LaAgOSe(100) surface (P4/nmm), 10.2 Å thick film
functional: vdW-DF2
valence band maximum below the vacuum level: 4.21 eV

V2IrTe6 (vanadium iridium telluride) (C2/m)
functional: PBEsol+DMFT
largest lasting magnetic moment of any d shell in the paramagnetic regime: 2.093 μB
instantaneous d-shell moment (maximum over sites): 2.608 μB

CoNi2Te2 (cobalt nickel telluride) (Ibam), (110) facet, 10.3 Å thick film
functional: MS-B86bl
WF: 4.26 eV

Pd2AuIn2 intermetallic (P4/mbm), (100) facet, 7.4 Å thick film
functional: r²SCAN
nearest-neighbor distance averaged over all atoms: 2.754 Å
vertical distance between the film's topmost and bottommost nuclei: 5.943 Å
minimum interatomic distance: 2.717 Å

ScSiGeTaO8 (I-4m2), Nb substituting for Ta, 1 in 4
functional: optB88-vdW
calculated largest eigenvalue gap in the neighborhood of the Fermi level: 3.168 eV
calculated gap between the highest occupied and lowest unoccupied levels: 3.168 eV

Sr5Ca2 intermetallic (C2/c), (100) facet, 9.1 Å thick film
functional: PET-OMAD-S (machine-learned potential)
γ_surf: 0.39 J m-2

Pd4Ni2Ge2Si(010) surface (Amm2), 21.7 Å thick film
functional: LDA
WF: 4.93 eV

Mg2Mo3O8 (magnesium molybdenum oxide) (P63mc), Zn_Mo, 1 out of 6
functional: LDA
remark: doubtful: it includes the strain energy of another functional's geometry
substitution energy: 2.21 eV

TaRu2In intermetallic (Fm-3m), (110) facet, 6.7 Å thick film
functional: BEEF-vdW
γ_surf: 2.13 J m-2

Y6SbP2Se3 (P-1)
functional: optB88-vdW
electronic DOS in a window of about ±0.4 eV centered on the Fermi energy: 0.330 states/eV per atom

Ba6Ni2S3O5 (C2)
functional: HSE06
calculated VBM–CBM gap: 2.31 eV

tin ditelluride (SnTe2) (Pa-3), (110) facet, 10.6 Å thick film
functional: r²SCAN
calculated lowest direct bandgap: 0.722 eV

germanium(IV) oxide (GeO2) (Cc), (010) facet, 8.9 Å thick film
functional: PBEsol
remark: doubtful: the cell isn't fully relaxed
electron affinity: 5.16 eV

Cd3Zn4O7 (cadmium zinc oxide) (R3m), neutral Vac_Cd (site 2 of 3), supercell of 42 atoms
functional: r²SCAN
remark: doubtful
net μ_spin per cell: 1.992 μB

MgZnO2 (magnesium zinc oxide) (Pna21), (100) facet, 14.1 Å thick film
functional: HSE06
electron affinity: 2.98 eV

Au6Ag5Sn intermetallic (C2/m), (010) facet, 8.7 Å thick film
functional: HSE06
electronic DOS in a window of about ±0.2 eV centered on the Fermi energy: 0.259 states/eV per atom